{"compound": "Cd2ZrO4", "space_group": "P4322", "method": "DFT (r2SCAN)", "LTC in the direction of easiest heat flow at room temperature from the phonon Boltzmann equation at the r2SCAN level [W m-1 K-1]": 5.57}